Simulation summary

| compound | case | method | remark | C_Q(⁶⁷Zn) [MHz] |
|---|---|---|---|---|
| amorphous InGaZnO4 | Zn atom (bonded to 4 O; 3.65 Å from the defect) at interstitial H (charge -1; as H on metal; nearest metals In at 1.7 Å, Ga at 2.4 Å, In at 2.6 Å, In at 3.1 Å and In at 3.2 Å) | HSE06 on r2SCAN geometries | such values missed their lab check; a learned potential made the glass; usually not the lowest form at this charge | 20.2 |